Computed values

EAM (force field) predicts that the (10-11) surface of intermetallic Co7Ni2 [P-31m] (film 9.4 angstroms in thickness) has a surface energy σ of 3.17 J/m2. WC gives the (0001) surface of intermetallic Ti2Pd2Sn [R-3m] (film 14.2 angstroms in thickness) (remark: doubtful: it includes the strain energy of another functional's geometry) a surface energy σ of 1.75 J/m2. HSE06+D3(BJ) predicts that Ga substituting for In (site 1 of 2) in In3Te4 [R-3m] (1 in 12) has a substitution energy of 0.25 eV. HSE06+D3 predicts that a 2D form of CaS2C2O6F6 [R-3] (thickness 1 layer) has an average distance from each atom to its closest neighbor of 1.440 Å, an out-of-plane distance between the outermost atoms of 8.059 Å and an a of 5.388 Å. HSE06 predicts that the (100) surface of intermetallic TaIr5 [Cmmm] (film 3.9 angstroms in thickness) has a computed VBM–CBM gap of 0.00 eV. LDA predicts that a neutral V_Cd center (next to 2 S and 2 Se) in Zn2Cd3S3Se2 [Imm2] (relative to the pure elements, supercell of 30 atoms) (remark: doubtful: it includes the strain energy of another functional's geometry) has a formation energy of 3.35 eV. r2SCAN gives intermetallic IrCo5Ni [I4mm] an electronic density of states near the Fermi level (within about 0.4 eV) of 0.927 states/eV per atom, a spin polarisation near the Fermi level of -53.23 % and a largest on-site spin moment of 2.003 μB. CHGNet 0.3.0 (machine-learned potential) predicts that the (110) surface of MnGaB (manganese gallium boride) [Cmmm] (film 11.1 angstroms in thickness) has a surface energy σ of 1.24 J/m2. HSE06 gives the (110) surface of intermetallic Nb8Au [I4/mmm] (film 20.5 angstroms in thickness) a work function of 4.48 eV. r2SCAN predicts that Fe3Co2Pt7Ni2 [P4/mmm] has a formation energy per atom of -0.22 eV atom⁻¹. r²SCAN+D3(BJ)-ATM predicts that the (001) surface of wolframite-type NbGaO4 (film 12.4 angstroms in thickness) has a valence band maximum below the vacuum level of 7.15 eV. SevenNet-l3i5 (machine-learned potential) gives the (11-20) surface of intermetallic Ru2IrCo [P-6m2] (film 4.0 angstroms in thickness) a surface energy σ of 2.68 J/m2.